Computed values

Formula  Space group  Functional  Remark  Heat of formation [eV/atom]
tetragonal BaNiSn3  I4mm, no. 107  HSE06  doubtful: it includes the strain energy of another functional's geometry  -0.51
tetragonal La2MnRu3As4  P-4m2, no. 115  PBEsol  -  -0.67
orthorhombic Ga4Al3N3As4  Imm2, no. 44  SevenNet-0 (machine-learned potential)  -  -0.30
rhombohedral W2Mn3Co  R-3m, no. 166  OFR2  doubtful: it includes the strain energy of another functional's geometry  -0.06